Formula	Symmetry	Theory	Result
Ca4 Sc1 Te8 Y3	R-3m	HSE06	maximum absolute local magnetic moment on Sc (atomic-sphere integration) 0.31 μ_B
BaLaTi2O6	P4/mmm	HSE06	maximum absolute local magnetic moment on Ti (atomic-sphere integration) 0.27 μ_B
Y2V3O9	P21	HSE06	maximum absolute local magnetic moment on V (atomic-sphere integration) 0.78 μ_B
NiSb2F8·6H2O	P2_1/c	HSE06	maximum absolute local magnetic moment on Ni (atomic-sphere integration) 1.75 μ_B
Br9 Cd2 Mn1 Rb3	P-3m1	HSE06	maximum absolute local magnetic moment on Mn (atomic-sphere integration) 4.53 μ_B
Cl4 Cu1 Rb1 Tl1	P2_1/m	HSE06	maximum absolute local magnetic moment on Cu (atomic-sphere integration) 0.67 μ_B
As1 La1 N1 Zn1	P6_3mc	HSE06	maximum absolute local magnetic moment on N (atomic-sphere integration) 0.20 μ_B; maximum absolute local magnetic moment on As (atomic-sphere integration) 0.17 μ_B
Cu3 O14 P4	P-1	HSE06	maximum absolute local magnetic moment on Cu (atomic-sphere integration) 0.80 μ_B